Relaxed structures from a DFT study of atomic H adsorbed on Al/Rh-terminated RhAl(110) precovered with 7.9 P per nm²

They can include metastable forms and reference structures, such as a clean host or a free molecule. Learned potentials proposed many of the starting structures, and made any amorphous part.

A slab (Al32HP8Rh32), relaxed in rev-vdW-DF2 with the first 32 atoms held:
73
Lattice="10.3569 0 0 -3.4523 9.7646 0 0 0 22.5" pbc="T T F"
Rh 0.863 1.221 6
Al 3.452 1.221 6
Rh 6.042 1.221 6
Al 8.631 1.221 6
Al 0 3.662 6
Rh 2.589 3.662 6
Al 5.178 3.662 6
Rh 7.768 3.662 6
Rh -0.863 6.103 6
Al 1.726 6.103 6
Rh 4.315 6.103 6
Al 6.905 6.103 6
Al -1.726 8.544 6
Rh 0.863 8.544 6
Al 3.452 8.544 6
Rh 6.042 8.544 6
Al 0 0 8.114
Rh 2.589 0 8.114
Al 5.178 0 8.114
Rh 7.768 0 8.114
Rh -0.863 2.441 8.114
Al 1.726 2.441 8.114
Rh 4.315 2.441 8.114
Al 6.905 2.441 8.114
Al -1.726 4.882 8.114
Rh 0.863 4.882 8.114
Al 3.452 4.882 8.114
Rh 6.042 4.882 8.114
Rh -2.589 7.324 8.114
Al 0 7.324 8.114
Rh 2.589 7.324 8.114
Al 5.179 7.324 8.114
Rh 0.865 1.224 10.189
Rh 6.044 1.218 10.216
Al -0.009 3.662 10.24
Rh 2.589 3.659 10.187
Al 5.179 3.656 10.242
Rh 7.756 3.666 10.229
Rh -0.858 6.1 10.218
Rh 4.307 6.107 10.185
Al -1.714 8.539 10.237
Rh 0.875 8.535 10.226
Al 3.45 8.547 10.235
Rh 6.055 8.553 10.167
Al 3.461 1.207 10.258
Al 8.619 1.226 10.26
Al 1.713 6.096 10.255
Al 6.919 6.094 10.252
Al 5.274 7.327 12.223
Al 10.324 0.029 12.295
Al 1.761 2.403 12.305
Rh 4.364 2.431 12.324
Rh 9.471 2.486 12.328
Rh 6.015 4.847 12.344
Rh 0.805 4.851 12.331
Al 3.416 4.878 12.298
Rh -2.525 7.321 12.321
Rh 2.589 7.337 12.348
Rh -0.862 9.697 12.328
Rh 4.257 9.728 12.329
Al 5.15 0.004 12.465
Al 6.924 2.413 12.46
Al 8.59 4.896 12.462
Al 0.036 7.296 12.461
P 1.481 0.231 14.43
P 1.458 3.92 14.431
P 3.637 6.94 14.386
P 7.085 8.12 14.448
P 0.123 2.081 14.452
P 3.645 3.225 14.453
P 4.971 5.088 14.49
P 4.883 8.841 14.457
H 2.946 6.88 15.641

A slab (Al32HP8Rh32), relaxed in rev-vdW-DF2 with the first 32 atoms held:
73
Lattice="10.3569 0 0 -3.4523 9.7646 0 0 0 22.5" pbc="T T F"
Rh 0.863 1.221 6
Al 3.452 1.221 6
Rh 6.042 1.221 6
Al 8.631 1.221 6
Al 0 3.662 6
Rh 2.589 3.662 6
Al 5.178 3.662 6
Rh 7.768 3.662 6
Rh -0.863 6.103 6
Al 1.726 6.103 6
Rh 4.315 6.103 6
Al 6.905 6.103 6
Al -1.726 8.544 6
Rh 0.863 8.544 6
Al 3.452 8.544 6
Rh 6.042 8.544 6
Al 0 0 8.114
Rh 2.589 0 8.114
Al 5.178 0 8.114
Rh 7.768 0 8.114
Rh -0.863 2.441 8.114
Al 1.726 2.441 8.114
Rh 4.315 2.441 8.114
Al 6.905 2.441 8.114
Al -1.726 4.882 8.114
Rh 0.863 4.882 8.114
Al 3.452 4.882 8.114
Rh 6.042 4.882 8.114
Rh -2.589 7.324 8.114
Al 0 7.324 8.114
Rh 2.589 7.324 8.114
Al 5.179 7.324 8.114
Rh 0.856 1.221 10.178
Rh 6.042 1.216 10.228
Al 8.62 1.218 10.236
Al 0.005 3.678 10.242
Rh 2.596 3.668 10.184
Al 5.192 3.658 10.24
Rh 7.782 3.655 10.229
Rh -0.863 6.101 10.231
Al 1.721 6.113 10.244
Rh 4.309 6.095 10.182
Al 6.919 6.093 10.25
Al -1.717 8.538 10.241
Rh 0.857 8.549 10.235
Rh 6.037 8.532 10.166
Al 3.464 1.22 10.252
Al 3.442 8.553 10.258
Al 6.892 9.721 12.219
Rh 2.587 0.013 12.344
Rh -0.855 2.45 12.338
Al 1.746 2.45 12.26
Rh 4.362 2.458 12.336
Rh 6.053 4.847 12.329
Rh 0.869 4.924 12.343
Al 3.458 4.883 12.316
Rh 2.554 7.317 12.341
Al 5.171 7.313 12.252
Rh -2.548 7.353 12.344
Rh 7.787 0.055 12.36
Al 6.92 2.444 12.444
Al -0.002 7.342 12.447
Al 5.182 0.008 12.461
Al -1.721 4.883 12.452
P -0.201 1.685 14.415
P 7.315 8.39 14.431
P 3.768 3.269 14.498
P 1.855 4.635 14.496
P 5.057 5.112 14.464
P 3.148 6.467 14.475
P 5.364 9.669 14.511
P 1.747 0.431 14.559
H -0.252 2.514 15.586
